Simulation summary

Ag4Cd2SnPbTe8 (space group Amm2) was studied in LDA (remark: doubtful: it includes the strain energy of another functional's geometry), where its energy of mixing from Ag2CdSnTe4 and Ag2CdPbTe4 in the I-42m structure equals 1.477 meV/atom.